{"compound": "In/Cl co-substituted rutile TiO₂ (1 Ti-site In and 1 O-site Cl per 8 f.u.)", "system": "lowest-energy configuration found, relaxed to zero stress, space group Cm", "method": "DD-PBE0 on r2SCAN+rVV10 geometries", "remark": "not checked against measurements", "computed band gap [eV]": 3.39}
{"compound": "R-type WSe₂ homobilayer with AbA BcB stacking", "system": "biaxial strain ε = -1%, site order: bottom to top, uppercase = anion", "method": "optB86b-vdW", "remark": "not checked against measurements", "computed band gap [eV]": 1.36}
{"compound": "Ruddlesden-Popper phase Sr₄Ti₃O₁₀", "system": "(001) film clamped to the lattice of SrVO3, space group Cmce", "method": "HSE06 on r2SCAN+rVV10 geometries", "remark": "not checked against measurements", "computed band gap [eV]": 3.58}
{"compound": "perovskite SrTiO3 with 2 N for O and 1 O vacancy in 8 formula units", "system": "lowest arrangement found, stress-free, space group Pm", "method": "HSE06 on r2SCAN+rVV10 geometries", "remark": "not checked against measurements", "computed band gap [eV]": 2.70}
{"compound": "(001)-stacked superlattice of perovskite-structured SrTiO₃ and BaTiO₃", "system": "2 and 2 cation planes in turn, stress-free, space group Cm", "method": "LDA", "remark": "not checked against measurements; its symmetry isn't settled", "computed band gap [eV]": 1.92}
{"compound": "two-dimensional SnSe monolayer with the SnS-type lattice", "system": "zigzag strain: -2%, armchair axis: fixed, ions relaxed, initial structure: polar", "method": "HSE06 on r2SCAN+rVV10 geometries", "remark": "not checked against measurements", "computed band gap [eV]": 1.43}
{"compound": "wurtzite AlN with substitutional Zn (8.33% of cations) and substitutional O (8.33% of anions)", "system": "cell and ions relaxed to zero stress, single Al₄₄Zn₄N₄₄O₄ SQS cell", "method": "LDA", "remark": "the same calculation in HSE06 missed its lab check", "computed band gap (counting any defect levels) [eV]": 3.62}
{"compound": "polar o-HfO₂ with 3.12% of the cations replaced by Mg and 1.56% of the O sites left vacant as compensation", "system": "(111) film, +1% biaxial strain, one Hf₃₁MgO₆₃ SQS", "method": "r²SCAN", "remark": "not checked against measurements", "computed band gap (counting any defect levels) [eV]": 4.28}
{"compound": "wurtzite AlN alloyed with B at 16.7% of the cation sites", "system": "(0001)-oriented film at -2% biaxial strain, single Al₄₀B₈N₄₈ special quasirandom structure, lowest unconstrained polarization-switching path found for 48 formula units", "method": "HSE06 on r2SCAN+rVV10 geometries", "computed band gap (at the transition state) [eV]": 5.62}
{"compound": "zincblende AlN with 29.2% Sc cation substitution", "system": "cell and ions relaxed to zero stress, single Al₃₄Sc₁₄N₄₈ SQS cell", "method": "r²SCAN", "remark": "the same calculation in HSE06 missed its lab check", "computed band gap (counting any defect levels) [eV]": 3.36}
{"compound": "cation-codoped polar orthorhombic ZrO₂ containing Ga (3.12% of cation sites) and Ta (3.12% of cation sites)", "system": "stress-free, one Zr₃₀GaTaO₆₄ SQS, homogeneous ferroelectric reversal, oxygen shifting across the cation planes via the Pbcm phase", "method": "HSE06 on r2SCAN+rVV10 geometries", "computed band gap (at the transition state) [eV]": 5.28}
{"compound": "Gd-doped tetragonal (P42/nmc) ZrO₂ with Gd on 6.25% of cation sites and compensating vacancies on 1.56% of O sites", "system": "0% biaxial strain relative to the polar phase's (001) plane, lowest-energy orientation for this phase, one Zr₃₀Gd₂O₆₃ SQS cell", "method": "LDA", "remark": "not checked against measurements; 4f levels left out", "computed band gap (counting any defect levels) [eV]": 4.00}
{"compound": "polar orthorhombic (Pca21) ZrO2 with Ca on 3.12% of the cation sites and compensating vacancies on 1.56% of the O sites", "system": "clamped to the polar phase's (111) plane at -1% biaxial strain, in its own lowest orientation, one quasi-random Zr31CaO63 cell", "method": "HSE06 on r2SCAN+rVV10 geometries", "remark": "not checked against measurements", "computed band gap (counting any defect levels) [eV]": 5.04}
{"compound": "t-Hf₀.₅Zr₀.₅O₂ (space group P42/nmc) with 6.25% La on cation sites, 1.56% compensating V_O and 1.56% uncompensated V_O, each per O site", "system": "cell and ions relaxed to zero stress, single Hf₁₅Zr₁₅La₂O₆₂ SQS cell", "method": "HSE06", "remark": "not checked against measurements; the tetragonal cell is distorted, and is tetragonal only on average", "computed band gap (counting any defect levels) [eV]": 2.17}
{"compound": "orthorhombic antipolar Hf₀.₅Zr₀.₅O₂ (space group No. 61, Pbca) containing strontium on 3.12% of its cation sites and charge-balancing oxygen vacancies on 1.56% of its O sites", "system": "cell and ions relaxed to zero stress, single Zr₁₆Hf₁₅SrO₆₃ SQS cell", "method": "r²SCAN", "remark": "not checked against measurements", "computed band gap (counting any defect levels) [eV]": 4.45}
{"compound": "GaN (wurtzite), Be content 16.7% and Ti content 16.7% of cation sites", "system": "cell and ions relaxed to zero stress, single Ga₃₂Be₈Ti₈N₄₈ SQS cell", "method": "r²SCAN", "remark": "the same calculation in HSE06 missed its lab check", "computed band gap (counting any defect levels) [eV]": 1.99}